Computed values

Ca$_{2}$Co$_{3}$O$_{8}$ (space group C2/m, No. 12), cobalt-site ruthenium (site 1 of 2), substituted fraction x = 1/6; r2SCAN; lattice parameter a: 10.93 Å; unit-cell parameter b: 5.762 Å; lattice parameter c: 4.962 Å; average bond length at the dopant site (6 nearest neighbors): 1.946 Å; relative change in mean atomic volume: 2.662 %
Ba$_{3}$Pt$_{4}$Sn$_{4}$ (space group I$\bar{4}$3m, No. 217), tin-site antimony, 25% Sb substitution; PBEsol; lattice parameter a: 8.376 Å; average bond length at the dopant site (4 nearest neighbors): 2.672 Å; relative change in mean atomic volume: -0.099 %